Compound; Symmetry; System; Functional; Remark; Result
Ru(0001)-(1×1)-H with H in all fcc hollows; -; C atom (bonded to 2 H, N and C) of intact adsorbed BuNH2, surface coverage 0.99 nm⁻²; r2SCAN ΔSCF on r2SCAN+rVV10 geometries; "not checked against measurements; the hole is probably overscreened in this small cell"; "core-level C 1s binding-energy shift (relative to C bonded to 2 H, N and C in gaseous BuNH2, after adding the adsorbate-free surface's work function) -0.41 eV; final-state (screening) part of the C 1s shift (relative to C bonded to 2 H, N and C in gaseous BuNH2, after adding the adsorbate-free surface's work function) -1.95 eV"
the reaction Rh(CH2CHCH2)3* + H* → Rh(CH2CHCH2)2* + CH3CHCH2* on Rh(211); -; -; r2SCAN+rVV10//rev-vdW-DF2; "this method puts whole depositions too far uphill; the slab's lower magnetic state isn't used"; energy change of the surface reaction, each species adsorbed on its own -0.82 eV
polar Pca2₁ HfO2 with cation-site fractions of 6.25% Al and 6.25% V; -; zero stress, one Hf28Al2V2O64 special quasirandom structure (SQS); r2SCAN+rVV10; -; "Al effective coordination number 5.6; mean Al bond length 1.941 Å; Hf effective coordination number 6.3; mean Hf bond length 2.111 Å; V effective coordination number 5.0; mean V bond length 1.846 Å"
cubic InP; F-43m, No. 216; interstitial Cu atom, net charge +1 per defect, number density 1 x 10^20/cm^3, scattering by free charge carriers excluded; r2SCAN + T-matrix and Boltzmann transport; "this method missed its lab check on dopants that give free carriers; the defect's scattering is probably a little low; rough, as an atom is too loosely held to be harmonic"; "drop in κ_lat at T = 300 K 60 %; added lattice thermal resistivity Δ(1/κL) at 300 K 24 m K/kW"